4H-SiC, F-P pair (F_C–P_C), 4H polytype, charge +1, spin 1/2, on the quasi-cubic site of C and the quasi-cubic site of C, about C1 symmetry, nucleus: Si with 4 C at 1.87 to 1.90 Å, 2.98 Å from the atom with the most spin by HSE06 -> N↑ − N↓ in the atom's Voronoi cell 0.017 electrons, spin-up minus spin-down s occupation in the atom's PAW sphere 0.002 electrons, p-projected spin magnetization within the atom's PAW sphere 0.002 electrons, d contribution to the site's PAW-sphere spin magnetisation 0.004 electrons
monoclinic HfO2, Sn-Y pair (Sn_Hf–Y_Hf), charge +1, spin 1, about C1 symmetry, nucleus: Hf with 7 O at 2.01 to 2.34 Å, 3.8 Å from the atom with the most spin by PBEsol on HSE06 geometries -> N↑ − N↓ in the atom's Voronoi cell -0.012 electrons